First-principles data

r2SCAN meta-GGA gives a (210)-oriented surface of orthorhombic Pd<sub>4</sub>InSi (space group No. 62) a work function of 4.72 eV.

r2SCAN meta-GGA predicts that cubic MgZnSn (space group No. 216) has a volume of 21.6 Å³ per atom.